DFT results

Q: What does DFT-r2SCAN give for La₂Au₄InSi₃ (P4̄m2, no. 115)?
A: The absorptive part ε_2 of the interband dielectric function averaged from 800 to 2500 nm is 22.

Q: What does DFT-r2SCAN give for Sc₃AsTe₂ (C2/c, no. 15)?
A: The absorptive part ε_2 of the interband dielectric function averaged from 800 to 2500 nm is 13.

Task: estimate the DFT-r2SCAN result for SrAuAl (P4/nmm, no. 129).
Answer: absorptive part ε_2 of the interband dielectric function averaged from 800 to 2500 nm 14

Task: estimate the DFT-r2SCAN result for SrIn₂Sn₂ (P3̄m1, no. 164).
Answer: absorptive part ε_2 of the interband dielectric function averaged from 800 to 2500 nm 11

Task: estimate the DFT-r2SCAN result for Hf₂ZnGe (P2₁/m, no. 11).
Answer: absorptive part ε_2 of the interband dielectric function averaged from 800 to 2500 nm 21

Task: estimate the r²SCAN+rVV10 result for NiZrTe2 (Cmce).
Answer: absorptive part ε_2 of the interband dielectric function averaged from 800 to 2500 nm 14

Task: estimate the DFT-r2SCAN result for Y3CuIn3Ge2 (P-62m).
Answer: absorptive part ε_2 of the interband dielectric function averaged from 800 to 2500 nm 31

Task: estimate the DFT-r2SCAN result for AmZnPO (R3̄m, no. 166).
Answer: absorptive part ε_2 of the interband dielectric function averaged from 800 to 2500 nm 10